Compound; Space group; System; Functional; Remark; Result; experiment
In2Si2O7; Fd-3m; +3.6% shear, axes [001] and [110]; DD-r2SCANH; -; computed minimum direct band gap 5.382 eV; -
In2Al4P5Sb; P3m1; -; N12-SX; -; computed minimum direct band gap 1.511 eV; -
Rb2GeBr2I2; I4/mmm; +2% (001) biaxial strain; HSE; -; "computed minimum direct band gap 1.897 eV; hole effective mass (harmonic mean over directions) 0.263 m₀; E_strained − E_unstrained 3.812 meV per atom; average in-plane stress (tensile positive) 0.728 GPa"; -
AgInS2 (silver indium sulfide); R-3m; -; HISS+SOC; -; computed minimum direct band gap 1.307 eV; AgInS2 (chalcopyrite, I-42d): band gap 1.9 eV
InBr2I; P63/mmc; -; HSE; doubtful: two programs disagree under PBEsol; computed minimum direct band gap 2.389 eV; -
C4H5N3O5; P-1; -; r2SCAN+rVV10; -; computed minimum direct band gap 2.865 eV; -
Al2NAs; Pmma; fixed Al2NP cell; MN12-SX; -; computed minimum direct band gap 1.087 eV; -
SrMgSi (strontium magnesium silicide); Pnma; -; r²SCAN; -; computed minimum direct band gap 0.279 eV; -